Calculated properties

Compound & Case & Functional & Remark & Result \\
\hline
single Sc atom on freestanding pristine monolayer 1T-TiS2 & relaxed adsorption geometry & r²SCAN+rVV10 & this method missed its lab check & vertical distance from the sheet midplane 2.56 Å \\
single rhenium adatom on suspended monolayer GaS without defects & relaxed adsorption geometry & r²SCAN+rVV10 & this method missed its lab check & vertical distance from the sheet midplane 4.14 Å \\
single Bi atom on freestanding pristine monolayer MoSe2 in the 1H phase & transition state for permeation through the layer & r²SCAN+rVV10 & - & vertical distance from the sheet midplane 1.39 Å; q_Bader(Bi) 0.61 e; μ_Bi (Hirshfeld) 0.14 μB; total magnetisation 1 μB; nearest-neighbor Bi–Se distance 2.57 Å; nearest-neighbor Bi–Mo distance 2.73 Å \\
one Sr adatom on freestanding monolayer h-BN with a ring vacancy of six atoms & relaxed adsorption geometry & r²SCAN+rVV10 & this method missed its lab check & vertical distance from the sheet midplane 0.02 Å \\
one Re atom on free-standing pristine monolayer 1T-HfSe2 & where it lands & r²SCAN+rVV10 & this method missed its lab check & vertical distance from the sheet midplane 2.02 Å \\
single Ir atom on freestanding pristine hexagonal bilayer SiO2 & at its energetically most favourable site & r²SCAN+rVV10 & - & vertical distance from the sheet midplane 2.37 Å; q_Bader(Ir) -0.22 e; μ_Ir (Hirshfeld) 0.84 μB; total magnetisation 1 μB; nearest-neighbor Ir–O distance 2.00 Å; nearest-neighbor Ir–Si distance 2.35 Å \\
single Ni atom on freestanding 1H-phase MoSe2 monolayer with two Se vacancies on opposite faces at nearest sites & relaxed adsorption geometry & r²SCAN+rVV10 & this method missed its lab check & vertical distance from the sheet midplane 1.77 Å \\
single-atom Ti on a free-standing graphene monolayer with a C divacancy & transition state for permeation through the layer & r²SCAN+rVV10 & - & vertical distance from the sheet midplane 0.12 Å; q_Bader(Ti) 1.94 e; μ_Ti (Hirshfeld) 0.00 μB; total magnetisation 0 μB; nearest-neighbor Ti–C distance 1.92 Å; energy penalty for distorting the sheet 3.31 eV \\
lone Hf adatom on a suspended 1H-MoS2 sheet, one layer thick, with a 21.8° tilt boundary of pentagons and heptagons with S-S bonds & relaxed adsorption geometry & r²SCAN+rVV10 & this method missed its lab check & vertical distance from the sheet midplane 0.01 Å \\
one Fe atom on free-standing monolayer 1T-TiS2 with two S vacancies, one in each face and as close as they can be & where it lands & r²SCAN+rVV10 & this method missed its lab check & vertical distance from the sheet midplane 2.03 Å \\
one Cr atom on free-standing graphene with a divacancy & where it lands & r²SCAN+rVV10 & this method missed its lab check & vertical distance from the sheet midplane 0.72 Å \\
single Ga atom on freestanding pristine monolayer 1T-PtSe2 & at its energetically most favourable site & r²SCAN+rVV10 & - & vertical distance from the sheet midplane 0.84 Å; q_Bader(Ga) 1.06 e; μ_Ga (Hirshfeld) 0.01 μB; total magnetisation 1 μB; nearest-neighbor Ga–Pt distance 2.39 Å; nearest-neighbor Ga–Se distance 2.41 Å \\
one Al adatom on unsupported monolayer graphene bearing a divacancy in the 555-777 configuration & transition state for permeation through the layer & r²SCAN+rVV10 & - & vertical distance from the sheet midplane 0.74 Å; q_Bader(Al) 2.27 e; μ_Al (Hirshfeld) 0.00 μB; total magnetisation 0 μB; nearest-neighbor Al–C distance 1.85 Å; energy penalty for distorting the sheet 8.31 eV \\
single Au adatom on suspended graphene with a six-atom vacancy formed by removing one hexagonal ring & relaxed adsorption geometry & r²SCAN+rVV10 & this method missed its lab check & vertical distance from the sheet midplane 0.00 Å \\
one Li atom on free-standing pristine monolayer 1T-TiS2 & where it lands & r²SCAN+rVV10 & this method missed its lab check & vertical distance from the sheet midplane 2.73 Å \\
lone manganese atom on a free-standing one-layer 1T-SnS2 membrane with two S vacancies, one in each face and as near each other as possible & at its energetically most favourable site & r²SCAN+rVV10 & a lower state that displaces an atom of the sheet isn't counted & vertical distance from the sheet midplane 0.42 Å; q_Bader(Mn) 1.16 e; μ_Mn (Hirshfeld) 4.37 μB; total magnetisation 5 μB; nearest-neighbor Mn–S distance 2.36 Å \\
one Fe atom on free-standing graphene with a divacancy whose 4 rim atoms are replaced by O & at its deepest site & r²SCAN+rVV10 & a lower state that displaces an atom of the sheet isn't counted & vertical distance from the sheet midplane 0.18 Å; q_Bader(Fe) 1.26 e; μ_Fe (Hirshfeld) 3.50 μB; total magnetisation 4 μB; nearest-neighbor Fe–O distance 1.88 Å; nearest-neighbor Fe–C distance 1.98 Å \\
one Bi atom on free-standing monolayer h-BN with a single B vacancy & at the transition state for passing through & r²SCAN+rVV10 & the saddle is unconfirmed & vertical distance from the sheet midplane 0.63 Å; q_Bader(Bi) 1.26 e; μ_Bi (Hirshfeld) 0.87 μB; total magnetisation 2 μB; nearest-neighbor Bi–N distance 2.09 Å; energy penalty for distorting the sheet 2.79 eV \\
one Y atom on free-standing monolayer 1H-TaS2 with one Ta vacancy & at its deepest site & rev-vdW-DF2 & - & vertical distance from the sheet midplane 0.29 Å; q_Bader(Y) 1.78 e; μ_Y (Hirshfeld) 0.00 μB; total magnetisation 0 μB; nearest-neighbor Y–S distance 2.60 Å; nearest-neighbor Y–Ta distance 3.43 Å \\
defect-free freestanding 1H-WS2 monolayer with one Cl atom on it & at the landing position & r²SCAN+rVV10 & - & distance d from the membrane midplane 3.98 Å; q_Bader(Cl) -0.33 e; magnetic moment in the PAW sphere of Cl 0.42 μB; minimum guest-to-sheet chlorine–sulfur distance r_min 2.47 Å; greatest distance by which a membrane atom is displaced 0.05 Å; total magnetization 1 μB \\
one Mo atom on free-standing monolayer 1T-PtSe2 with two Se vacancies, one in each face and as close as they can be & at the transition state for passing through & r²SCAN+rVV10 & - & vertical distance from the sheet midplane 0.46 Å; q_Bader(Mo) 1.16 e; μ_Mo (Hirshfeld) 1.62 μB; total magnetisation 2 μB; nearest-neighbor Mo–Pt distance 2.36 Å; nearest-neighbor Mo–Se distance 2.53 Å \\
one scandium atom on free-standing graphene with a double vacancy whose 4 edge atoms are replaced by oxygen & at its energetically most favourable site & r²SCAN+rVV10 & - & vertical distance from the sheet midplane 0.32 Å; q_Bader(Sc) 1.90 e; nearest-neighbor Sc–O distance 1.91 Å; nearest-neighbor Sc–C distance 2.12 Å \\
single Li adatom on suspended graphene with a Stone–Wales (55-77) defect & relaxed adsorption geometry & r²SCAN+rVV10 & this method missed its lab check & vertical distance from the sheet midplane 1.63 Å \\
single Mn atom on suspended graphene with a hexavacancy (one C6 ring missing) whose 6 rim atoms are each saturated with one H & transition state for permeation through the layer & r²SCAN+rVV10 & - & vertical distance from the sheet midplane 0.58 Å; q_Bader(Mn) 0.91 e; μ_Mn (Hirshfeld) 3.38 μB; total magnetisation 3 μB; nearest-neighbor Mn–H distance 1.62 Å; nearest-neighbor Mn–C distance 1.94 Å \\
single In adatom on suspended graphene with a Stone–Wales (55-77) defect & relaxed adsorption geometry & r²SCAN+rVV10 & this method missed its lab check; the atom heals the defect & vertical distance from the sheet midplane 2.51 Å \\
one Sn adatom on freestanding monolayer h-BN with a ring vacancy of six atoms & transition state for permeation through the layer & r²SCAN+rVV10 & - & vertical distance from the sheet midplane 0.00 Å; q_Bader(Sn) 0.96 e; μ_Sn (Hirshfeld) 0.00 μB; total magnetisation 0 μB; nearest-neighbor Sn–N distance 2.05 Å; energy penalty for distorting the sheet 1.30 eV \\
single Ag atom on freestanding pristine monolayer MoS2 in the 1H phase & relaxed adsorption geometry & r²SCAN+rVV10 & this method missed its lab check & vertical distance from the sheet midplane 3.57 Å \\
single K atom on freestanding 1H-phase TaS2 monolayer with two S vacancies on opposite faces at nearest sites & transition state for permeation through the layer & rev-vdW-DF2 & - & vertical distance from the sheet midplane 0.02 Å; q_Bader(K) 0.69 e; μ_K (Hirshfeld) 0.00 μB; total magnetisation 0 μB; nearest-neighbor K–S distance 2.85 Å; nearest-neighbor K–Ta distance 3.02 Å \\
lone molybdenum atom on a free-standing one-layer 1T-PtS2 membrane with two S vacancies, one in each face and as near each other as possible & transition state for permeation through the layer & r²SCAN+rVV10 & - & vertical distance from the sheet midplane 0.30 Å; q_Bader(Mo) 1.28 e; μ_Mo (Hirshfeld) 0.66 μB; total magnetisation 0 μB; nearest-neighbor Mo–S distance 2.31 Å; nearest-neighbor Mo–Pt distance 2.31 Å \\
one Ta atom on free-standing monolayer h-BN with a six-atom hole (one ring) whose 6 rim atoms each carry one H & at its energetically most favourable site & r²SCAN+rVV10 & a lower state that displaces an atom of the sheet isn't counted & vertical distance from the sheet midplane 0.39 Å; q_Bader(Ta) 0.83 e; μ_Ta (Hirshfeld) 2.35 μB; total magnetisation 3 μB; nearest-neighbor Ta–H distance 1.85 Å; nearest-neighbor Ta–B distance 2.26 Å \\
one Sn atom on free-standing monolayer 1T-PtSe2 with two Se vacancies, one in each face and as close as they can be & where it lands & r²SCAN+rVV10 & this method missed its lab check & vertical distance from the sheet midplane 1.89 Å \\
single Na adatom on suspended graphene with a Stone–Wales (55-77) defect & relaxed adsorption geometry & r²SCAN+rVV10 & this method missed its lab check & vertical distance from the sheet midplane 2.13 Å \\